Task: estimate the PET-MAD-S 1.6 (machine-learned potential) result for a (100)-oriented surface of Ag-Pd-Sn compound Ag₂PdSn (Pmn2₁) (film thickness 7.0 Å).
Answer: surface energy σ 0.9 J/m²

Q: What does r²SCAN give for the neutral nitrogen vacancy (V_{N}) (site 3 of 6) in AlGaB₄N₆ (Pm) (24-atom simulation cell, with respect to the elemental phases)?
A: The defect formation enthalpy ΔH_f is 2.8 eV.